Compound & Symmetry & System & Method & Density of states within about 0.2 eV of the Fermi level [states/eV per atom] \\
\hline
L10 NiCu & - & (110) slab, 10.5 Å thick film & LDA & 1.660 \\
omega-phase titanium & - & (10$\bar{1}$0) slab, 5.1 Å thick film & LDA & 1.706 \\
alpha-molybdenum diboride & - & (11$\bar{2}$0) slab, 7.6 Å thick film & r2SCAN+rVV10 & 0.617 \\
LaYTe$_{6}$ & Amm2 & - & PBE & 0.256 \\